Computed values

Within HSE06, interstitial Fe in 4H-SiC in P63mc (4H polytype, charge 0, spin 1, about C3v symmetry, nucleus: C with 1 Fe at 1.83 Å and 4 Si at 1.84 to 2.05 Å, 1.83 Å from the atom with the most spin) is found to have a principal ¹³C hyperfine value (smallest in size) of 0.60 MHz, a principal ¹³C hyperfine value (middle in size) of 0.60 MHz, a principal ¹³C hyperfine value (largest in size) of -11.9 MHz and a core-polarization part of the isotropic ¹³C hyperfine coupling of -13.2 MHz.